Simulation summary

Rh2CoAl in P4/mmm was studied in r2SCAN, where its per-atom electron population of the occupied Rh(4d) states equals 8.5, its rhodium 4d band centre (filled states only, Fermi level at zero) equals -3.03 eV, its per-atom electron population of the occupied Co(3d) states equals 7.5, its cobalt 3d band centre (filled states only, Fermi level at zero) equals -3.02 eV, its per-atom electron population of the occupied Al(3p) states equals 2.1 and its aluminum 3p band centre (filled states only, Fermi level at zero) equals -4.36 eV.
Within r2SCAN, the V-Rh compound V₃Rh in Immm, no. 71 is found to have a V 3d PDOS at EF (states/eV/V atom) of 0.81 and a Rh 4d PDOS at EF (states/eV/Rh atom) of 0.53.
Within r2SCAN, the thallium strontium tin oxide Tl₂SrSnO₆ in R3, no. 146 is found to have a per-atom electron population of the occupied Sn(5p) states of 0.9, a mean energy of the filled tin 5p states measured from the valence band edge of -3.04 eV, a per-atom electron population of the occupied O(2p) states of 5.0 and a mean energy of the filled oxygen 2p states measured from the valence band edge of -1.66 eV.
the nickel manganese sulfide Ni₃Mn₃S₈ in R3̄m, no. 166 was studied in r2SCAN, where its ⟨V_Bader⟩(Ni) equals 11.6 Å³, its ⟨V_Bader⟩(Mn) equals 9.3 Å³ and its ⟨V_Bader⟩(S) equals 20.3 Å³.